[DFT (PBEsol)] θ-Al2Cu [I4/mcm, no. 140], (101)-oriented surface, 3.8 Å film: WF = 4.54 eV